{"formula": "SnSrZr2O6", "sg": "Amm2, no. 38", "xc": "DFT (PBE)", "remark": "doubtful", "conduction-band effective mass [mₑ]": 0.80}
{"formula": "GeS2", "sg": "Ibam, no. 72", "case": "+2.4% (001) biaxial strain", "xc": "DFT-LDA", "computed band gap E_g [eV]": 1.80, "measured": "unstrained GeS2 (amorphous): optical gap 3.15 eV"}